Crystal  Method  Minimum bond length from adsorbed-species carbon to surface silicon [Å]  Minimum bond length from adsorbed-species carbon to surface nickel [Å]  Maximum C-C bond length within the adsorbate [Å]
cyclo-C(CHCH$_{3}$)CCHCHCH/NiSi(111) (Ni/Si termination)  rev-vdW-DF2  1.91  2.06  1.54